Computed values

Task: estimate the r2SCAN+rVV10 shifted to the HSE06 gap result for Cs2RbIrBr6 (space group Fm-3m).
Answer: direct absorption onset at α = 10 μm⁻¹ 4.88 eV, α at 589 nm (direct transitions only) 0.00 per μm and ideal PCE at 0.5 μm absorber thickness (direct transitions only) 0.7 %

Task: estimate the r2SCAN shifted to the HSE06 gap result for Ra2CmSbO6 (space group Fm-3m).
Answer: direct absorption onset at α = 10 μm⁻¹ 5.39 eV, α at 589 nm (direct transitions only) 0.00 per μm and ideal PCE at 0.5 μm absorber thickness (direct transitions only) 0.0 %

Task: estimate the r2SCAN shifted to the HSE06 gap result for Rb2LaPuO6 (space group Fm-3m).
Answer: direct absorption onset at α = 10 μm⁻¹ 3.47 eV, α at 589 nm (direct transitions only) 0.00 per μm and ideal PCE at 0.5 μm absorber thickness (direct transitions only) 1.8 %

Q: What does r2SCAN shifted to the HSE06 gap give for Bi12SiO20 (space group I23)?
A: The direct absorption onset at α = 10 μm⁻¹ is 4.50 eV, the α at 589 nm (direct transitions only) is 0.00 per μm and the ideal PCE at 0.5 μm absorber thickness (direct transitions only) is 0.0 %.

Q: What does r2SCAN shifted to the HSE06 gap give for Li6O(AsO4)I (space group F-43m)?
A: The direct absorption onset at α = 10 μm⁻¹ is 6.62 eV, the α at 589 nm (direct transitions only) is 0.00 per μm and the ideal PCE at 0.5 μm absorber thickness (direct transitions only) is 0.0 %.

Task: estimate the r2SCAN shifted to the HSE06 gap result for rock-salt ZnO (space group Fm-3m).
Answer: direct absorption onset at α = 10 μm⁻¹ 4.36 eV, α at 589 nm (direct transitions only) 0.00 per μm and ideal PCE at 0.5 μm absorber thickness (direct transitions only) 0.0 %

Task: estimate the r2SCAN shifted to the HSE06 gap result for ordered Ba0.25Ca0.75F2 (space group Pm-3m).
Answer: direct absorption onset at α = 10 μm⁻¹ 9.73 eV, α at 589 nm (direct transitions only) 0.00 per μm and ideal PCE at 0.5 μm absorber thickness (direct transitions only) 0.0 %

Q: What does r2SCAN shifted to the HSE06 gap give for cubic double perovskite Sr2GaTaO6?
A: The direct absorption onset at α = 10 μm⁻¹ is 6.23 eV, the α at 589 nm (direct transitions only) is 0.00 per μm and the ideal PCE at 0.5 μm absorber thickness (direct transitions only) is 0.0 %.